r2SCAN+rVV10 run on bare α-Al2O3(0001), surface O atom (bonded to 3 Al, and to Mo of the adsorbate; 0.1 Å below the adsorbate-free surface's top heavy atom; one of 2 alike) beside the adsorbed product of the step MoCl5 → MoCl4* + Cl*, coverage 0.73 per nm² (remark: the product may have lower forms) finished: shortest O–Al bond length = 1.80 Å, longest O–Al bond length = 2.05 Å, length of the O-Mo bond to the adsorbed species = 2.19 Å